First-principles data

DFT (r2SCAN) predicts that HfFeRhAl [F-43m, no. 216] (absolute temperature 600 K) has a median free path (heat carriers) of 54 nm, a median speed (heat carriers) of 3.0 km/s and a median lifetime (heat carriers) of 15 ps.

DFT (r2SCAN) gives Lu2GeO5 [Pnma] (at 300 K) a lattice thermal conductivity (a) of 7.3 W/(m K), a lattice thermal conductivity (b) of 12 W/(m K) and a lattice thermal conductivity (c) of 7.5 W/(m K).